DFT results

ullmannite (NiSbS) by r2SCAN → energy of formation -0.35 eV/atom
NaCu2S2 (sodium copper sulfide) [I4/mmm] by r2SCAN → energy of formation -0.59 eV/atom
Li7CuFe2O10 [C2/m] by r2SCAN+U → energy of formation -1.71 eV/atom
L12 TaCo3 [Pm-3m], NM calculation by r2SCAN → energy of formation -0.05 eV/atom
Na2PbI4 [Cmmm] by r2SCAN+rVV10 → energy of formation -1.15 eV/atom
Mg2TiO4 (magnesium titanium oxide) [Imma] by r2SCAN → energy of formation -3.14 eV/atom; vs expt.: Mg2TiO4 (Fd-3m): formation enthalpy = -2164 kJ/mol (298 K)
As2Te [P-3m1] by r2SCAN+rVV10 → energy of formation 0.08 eV/atom
Sr2NiH6 (strontium nickel hydride) [I4/mmm] by r2SCAN → energy of formation -0.52 eV/atom
Cs-Tl-In compound Cs8Tl3In3 [R3] by PBE → energy of formation -0.07 eV/atom
La5Sn3C (lanthanum tin carbide) [P6_3/mcm] by r2SCAN → energy of formation -0.75 eV/atom
Rb2KFeF6 (rubidium potassium iron fluoride) [P2_1/c] by r2SCAN+U → energy of formation -2.95 eV/atom
K2LiLuP2 [Ibam] by r2SCANh → energy of formation -0.95 eV/atom